{"compound": "EI fragmentation Cu(CO)3 + e⁻ → [CO]⁺ + Cu(CO)2 + 2e⁻ (gas phase)", "method": "PBE0-D3(BJ)//ωB97X-D3(BJ)", "remark": "not checked against measurements", "thermodynamic energy threshold E_thr at 0 K [eV]": 14.96}
{"compound": "gaseous SCl3", "system": "name: sulfur trichloride", "method": "binary-encounter-Bethe (BEB) theory on Hartree-Fock orbitals with an ωB97M-V threshold", "maximum total electron ionization cross section σ_max [Å²]": 12.3}